Compound & Case & Functional & Remark & Result \\
\hline
sublimation 1/2 Ti2(C10H15N)2(NMe2)4(s) → TiC14H27N3(g) (C10H15N has SMILES [N-2]C12CC3CC(CC(C3)C1)C2) & P21/c phase, molecular solid, 2 formula units in each primitive cell & PBE0-D4//rev-vdW-DF2 & the same calculation in rev-vdW-DF2 missed its lab check on differences between like compounds & static sublimation energy without vibrational contributions 278.7 kJ mol⁻¹; subl. enthalpy (298 K, ΔE$_{static}$ − 2RT approximation) 273.8 kJ mol⁻¹ \\
sublimation 1/2 Y2(C5H4Me)4(OiPr)2(s) → YC15H21O(g) & P21/c phase, molecular solid, 2 formula units in each primitive cell & r2SCAN-D4//rev-vdW-DF2 & the same calculation in rev-vdW-DF2 missed its lab check on differences between like compounds & static sublimation energy without vibrational contributions 189.1 kJ mol⁻¹; subl. enthalpy (298 K, ΔE$_{static}$ − 2RT approximation) 184.1 kJ mol⁻¹ \\
sublimation 1/2 In2(C5H9O2)2(Et)4(s) → InC9H19O2(g) (C5H9O2 has SMILES [O-]CC1CCCO1) & molecular crystal, sp. gr. P21/c, Z(primitive) = 4, assumed isotypic with the Al analogue & rev-vdW-DF2 & this method missed its lab check on differences between like compounds; this functional's sublimation energies depend on the pseudopotentials & static sublimation energy without vibrational contributions 142.7 kJ mol⁻¹; subl. enthalpy (298 K, ΔE$_{static}$ − 2RT approximation) 137.7 kJ mol⁻¹ \\
solid Zn(C7H9N)2(C5H9OS)2 (C7H9N has SMILES Cc1cncc(C)c1, C5H9OS has SMILES CC(C)(C)C(=O)[S-]) & disordered molecular crystal modeled as ordered, space group P-1, 2 formula units in the primitive cell & rev-vdW-DF2 & this method missed its lab check on differences between like compounds; this functional's sublimation energies depend on the pseudopotentials & static sublimation energy without vibrational contributions 194.7 kJ mol⁻¹; subl. enthalpy (298 K, ΔE$_{static}$ − 2RT approximation) 189.7 kJ mol⁻¹; negative of the intermolecular contribution to the lattice energy (−U$_{inter}$) 218.2 kJ mol⁻¹; ΔE$_{relax}$ (isolated molecule, crystal geometry → optimized geometry) -23.5 kJ mol⁻¹ \\